Computed values

Compound; Space group; Case; Method; Remark; Surface energy γ [J m-2]
Hg5S3Se2; R3m; (11-20) surface, 6.4 Å film; PBEsol; -; 0.22
hexagonal AgLiF₂ (112̄0); No. 194; film thickness 5.9 Å; PBE+D4; doubtful: it includes the strain energy of another functional's geometry; 0.65
trigonal InCuO₂ (112̄0); No. 156; film thickness 3.4 Å; revPBE; -; 0.46
tetragonal LaNaO₂ (001); No. 141; film thickness 5.7 Å; MACE-MPA-0 (machine-learned potential); -; 0.53